At the r²SCAN level, AgAsSe₂ (C2/c) shows a magnetic moment of 0.0 μB per atom.
At the r2SCAN+rVV10 level, Na3LaBr6 (R3) shows a magnetic moment of 0.0 μB per atom.
At the PBE level, Mn2Au4ZnAl (P4/mmm) shows a magnetic moment of 0.0 μB per atom.
According to r²SCAN, CaGe₄Mn₃O₁₂ (Im3̄) has a magnetic moment of 0.0 μB per atom.
At the r²SCAN level, the barium gadolinium aluminum oxide Ba₂GdAlO₅ (P2₁/m) shows a magnetic moment of 0.0 μB per atom.
At the PBE level, the cesium cerium copper sulfide CsCeCuS₃ (Cmcm) shows a magnetic moment of 0.0 μB per atom.
According to r²SCAN, I₂Ni₃O₁₂ (P3̄) has a magnetic moment of 0.0 μB per atom.
At the r²SCAN level, NaNiVO5 (P-1) shows a magnetic moment of 0.0 μB per atom.
At the PBE level, intermetallic Ca₅Ga₃ (I4/mcm) shows a magnetic moment of 0.0 μB per atom.
At the PBE level, the sodium aluminum hydride NaAlH₄ (P4̄3m) shows a magnetic moment of 0.0 μB per atom.
At the r²SCAN level, the potassium magnesium nickel fluoride KMgNiF₇ (Imma) shows a magnetic moment of 0.0 μB per atom.
According to r2SCAN+D3, Cs₂SbScTe₄ (P2/m) has a magnetic moment of 0.0 μB per atom.